BN [P-6m2], 2D form, 3-layer by DFT-LDA => ionization potential 6.04 eV
GaAlB2N4 [Cm], (010) surface, 4.2 Å film by HSE06@PBE (remark: doubtful: differences from other cells or methods may come from unequal k-meshes, smearings or other settings) => electron affinity 3.57 eV